Computed values

* diamond cubic Si (Fd-3m), interstitial As, net spin 0 μB at charge +3 and 1 μB at charge +2: r²SCAN (remark: the same atoms are lower as another defect; it has rearranged away from the named sites; one charge is never the lowest (negative U); this method missed its lab check) transition level ε(+3/+2) measured from the VBM 0.22 eV, transition level ε(+3/+2) measured down from the CBM 0.56 eV